Computed values

compound  space group  theory  compression modulus [GPa]
AlB2-type NbB₂  No. 191  r²SCAN  297